When Ge1 Ir1 Y2 (P2₁/m) is calculated with optB88-vdW, the average DOS within approximately ±0.2 eV of the Fermi level is 0.757 states/eV per atom.
We ran r2SCAN+SOC on monoclinic Gd2O3 (C2/m) (remark: doubtful) and found that its largest on-site spin moment is 6.733 μ_B and its magnitude of the largest atomic orbital magnetic moment is 0.005 μ_B.
We ran r2SCAN meta-GGA on In1 La1 Se2 Te1 Zn1 (Pm) and found that its hole effective mass m_h* harmonically averaged over directions is 0.612 m_e, its G_VRH is 13.09 GPa, its Hill Young's modulus E_H is 32.48 GPa, its enthalpy of mixing ΔH_mix from the P21/m end members LaInZnTe₃ and LaInZnSe₃ is -0.290 meV/atom, its ν_H is 0.241 and its longitudinal acoustic velocity (polycrystalline average) is 2.724 km s⁻¹.
We ran r2SCAN meta-GGA on a slab cut parallel to the (110) plane of Ag1 La5 Zn4 (~8 Å thick) and found that its work function φ is 3.12 eV.
We ran GGA-PBEsol on WMo2Ru5 (Fmm2) and found that its θ_D from the mean sound velocity is 476.5 K.
When the (10-10) surface of Sc6PtTe2 (P-62m) (20.1 Å film) is calculated with HSE12, the work function φ is 3.33 eV.
When Co1 Ge5 Pd2 Sb3 (P1) is calculated with PET-OMat-S (machine-learned potential) (remark: doubtful: the cell and its end members may not have kept one structure), the enthalpy of mixing ΔH_mix from the P-1 end members CoPd₂Sb₈ and CoPd₂Ge₈ is 31.21 meV/atom.
When Mg_Ag in silver tricyanomethanide (Cm) (1 of 4 replaced) is calculated with r2SCAN+D3(BJ), the cell length a is 11.56 Å, the cell parameter along the b axis is 7.756 Å, the c-axis lattice parameter is 6.072 Å, the average of the 3 shortest interatomic distances from the doping site is 2.102 Å and the relative change in volume per atom is -4.868 %.
When a (11-20)-oriented Ca1 Si4 Sr1 surface (P-3m1) (film thickness 5.9 Å) is calculated with GGA-PBEsol, the surface energy γ is 0.84 J m-2.
When Si_P in Ca1 O8 P2 Sn1 (C2/m) (1 of 6 replaced) is calculated with GGA-PBEsol, the total spin moment per cell is 1 μ_B and the largest on-site spin moment is 0.398 μ_B.
When a (110)-oriented Ga1 Ir1 Ru1 V1 surface (F-43m) (film thickness 4.2 Å) is calculated with r2SCAN meta-GGA (remark: doubtful), the largest on-site spin moment is 0.116 μ_B.
When Mn_W in ω-tungsten diboride (1 of 16 replaced) is calculated with HISS, the average DOS within approximately ±0.4 eV of the Fermi level is 0.212 states/eV per atom.
When Hf3 S2 Se8 Ti2 (C2/m) is calculated with BEEF-vdW, the theoretical HOMO-LUMO energy gap ΔE_HL is 0.044 eV.
We ran r2SCAN meta-GGA on Al2 Sc1 Te4 (Imma) and found that its volume per atom is 29.4 Å^3/atom.
When the (10-10) surface of ScCoGe (P-62m) (11.0 Å film) is calculated with DFT-LDA, the work function φ is 3.76 eV.
We ran r2SCAN meta-GGA on Au1 In3 Pd4 (P4/mmm) and found that its cell length a is 3.311 Å, its c-axis lattice parameter is 12.53 Å, its D_calc is 11.69 g/cm^3, its mean NN distance is 2.794 Å and its average distance between Au and its 14 nearest neighbours is 2.995 Å.
We ran DFT-LDA on Au1 Ca3 Pd2 (P4/mmm) (remark: doubtful: it includes the strain energy of another functional's geometry) and found that its ΔE_f is -0.69 eV per atom.
When a (010)-oriented Al5 Cu1 Rh6 surface (Cmmm) (film thickness 6.3 Å) is calculated with r2SCAN meta-GGA, the work function φ is 4.85 eV.
We ran GGA-PBEsol on Ag substituting for Pt in La2PtCu3 (Fmmm) (1 in 6) and found that its ΔE_sub is 1.48 eV.
When Cu4 S1 Se3 Sn2 Te4 Zn2 (Cm) is calculated with PET-MAD-S 1.6 (machine-learned potential), the volume per atom is 25.4 Å^3/atom.
When neutral La_Co (4-fold site) in As4 Co3 La2 Pt1 (P-4m2) (relative to the pure elements, supercell of 30 atoms) is calculated with r2SCAN meta-GGA (remark: doubtful: it includes the strain energy of another functional's geometry), the defect formation enthalpy ΔH_f is 0.91 eV.
We ran PET-OMAD-S (machine-learned potential) on a neutral Ag vacancy (site 2 of 4) in Ca3Ag8Ga (Cm) (36-atom cell, from the pure elements) and found that its defect formation enthalpy ΔH_f is 1.08 eV.
When Ag2 Au1 S4 V1 (I-42m) is calculated with MACE-MPA-0 (machine-learned potential), the ΔE_f is -0.32 eV per atom.
We ran r2SCAN meta-GGA on a (100)-oriented B5 N4 P1 surface (I-4) (film thickness 9.0 Å) and found that its surface energy γ is 3.04 J m-2.
When coesite (SiO2) (C2/c) is calculated with r2SCAN meta-GGA, the ΔE_f is -3.04 eV per atom. Experiment gives SiO2 (C2/c) a formation enthalpy of -907.6 kJ/mol (coesite, 298 K).
We ran DFT-LDA on a free-standing 2D crystal of S1 Se1 Sn1 Zn1 (R3m) (3L) (remark: doubtful) and found that its E_vac − E_CBM is 4.29 eV.
We ran GGA-PBEsol on a (110)-oriented Ir4 Ni1 Y5 surface (P4/mmm) (film thickness 9.4 Å) and found that its average DOS within approximately ±0.2 eV of the Fermi level is 0.585 states/eV per atom.
When a (010)-oriented Hg1 K2 Te2 surface (C2/m) (film thickness 7.0 Å) is calculated with GGA-PBEsol, the ionization potential (IP) is 4.86 eV.
We ran GGA-PBEsol on a neutral Sr vacancy in Sr3Ca3As4P2 (P-62m) (36-atom cell) (remark: doubtful) and found that its total spin moment per cell is 0.479 μ_B and its largest on-site spin moment is 0.029 μ_B.
We ran TM on a (11-20)-oriented Ba1 Sr1 Te2 surface (R3m) (film thickness 9.4 Å) and found that its theoretical electronic band gap is 1.86 eV.
We ran PBEsol+D3 on a (100)-oriented Al2 In1 Sb3 surface (C2) (film thickness 6.7 Å) and found that its theoretical E_g^dir is 0.185 eV.
We ran HSE06+D3(BJ) on a free-standing 2D crystal of 1T-niobium ditelluride (4L) and found that its work function φ is 4.75 eV.